rhombohedral lithium niobate (R3c), platinum substituting for lithium by DD-RSH-CAM (remark: this charge state isn't settled) → minimum Pt–O interatomic distance in charge state +7 1.95 angstrom, off-center distance of the Pt dopant, charge state +7 0.35 angstrom, minimum Pt–O interatomic distance in charge state +4 1.94 angstrom, off-center distance of the Pt dopant, charge state +4 0.27 angstrom, minimum Pt–O interatomic distance in charge state +3 1.97 angstrom, off-center distance of the Pt dopant, charge state +3 0.27 angstrom
HfSiO4 (I41/amd), Pt on Si's site by DFT-HSE06 → minimum Pt–O interatomic distance in charge state -1 1.92 angstrom, off-center distance of the Pt dopant, charge state -1 0.00 angstrom, minimum Pt–O interatomic distance in charge state -2 1.97 angstrom, off-center distance of the Pt dopant, charge state -2 0.00 angstrom, minimum Pt–O interatomic distance in charge state -4 1.96 angstrom, off-center distance of the Pt dopant, charge state -4 0.91 angstrom
MgZnO2 (Pmc21), interstitial Pt, an ordered alloy by DFT-HSE06 (remark: this charge state isn't settled) → minimum Pt–O interatomic distance in charge state +4 2.01 angstrom, minimum Pt–O interatomic distance in charge state +2 1.99 angstrom, minimum Pt–O interatomic distance in charge state +1 1.91 angstrom, minimum Pt–O interatomic distance in charge state 0 1.98 angstrom
zirconium silicate (I4₁/amd), platinum substituting for silicon by DFT-HSE06 → minimum Pt–O interatomic distance in charge state -1 1.92 angstrom, off-center distance of the Pt dopant, charge state -1 0.00 angstrom, minimum Pt–O interatomic distance in charge state -2 1.97 angstrom, off-center distance of the Pt dopant, charge state -2 0.00 angstrom, minimum Pt–O interatomic distance in charge state -3 1.94 angstrom, off-center distance of the Pt dopant, charge state -3 0.86 angstrom
cubic STO (Pm3̄m), platinum substituting for titanium by DD-RSH-CAM (remark: this charge state isn't settled) → minimum Pt–O interatomic distance in charge state -2 2.03 angstrom, off-center distance of the Pt dopant, charge state -2 0.00 angstrom